Computed values

Within DFT-PBEsol, FePd8Cu2 [C2/m] is found to have a magnetic moment per atom of 0.46 μB per atom.

CrIr₂Te₄ [C2/m] was studied in DFT (r2SCAN), where its magnetic moment per atom equals 0.58 μB per atom.

Mn7Ge [Fm-3m] was studied in PBEsol+SOC, where its magnetic moment per atom equals 2.85 μB per atom.

FeSi-type chromium monogermanide was studied in hybrid DFT (HSE06) (remark: doubtful: the cells may be in different spin or electronic states, so their differences needn't come from the stated change), where its magnetic moment per atom equals 1.74 μB per atom.

Ni5Ag3 [Fmmm] (-3.6% uniaxial strain along [100]) was studied in DFT (r2SCAN), where its magnetic moment per atom equals 0.37 μB per atom.

ReFe₂Si₃ [Cmmm] was studied in hybrid DFT (HSE06), where its magnetic moment per atom equals 0.84 μB per atom.

IrCo₄Ni₂ [R3m] (-2% (0001) biaxial strain) was studied in DFT-PBEsol, where its magnetic moment per atom equals 1.11 μB per atom.

Within HISS, CdLa₂MnO₆ [R3] (71% unlike-species pairs, R3 ordering) is found to have a magnetic moment per atom of 0.30 μB per atom.

Within DFT-PBE, Mn₂RhCoAs₂ [Pm] is found to have a magnetic moment per atom of 1.06 μB per atom.

Within r²SCAN+rVV10, VSTe [P2/m] is found to have a magnetic moment per atom of 0.34 μB per atom.

Within DFT-PBEsol, PuIn₂ [Cmmm] (+0.75% (100) biaxial strain) (remark: not the ground state) is found to have a magnetic moment per atom of 0.00 μB per atom.

YHf₄Mn₅ [P4/mmm] was studied in DFT (r2SCAN), where its magnetic moment per atom equals 0.86 μB per atom.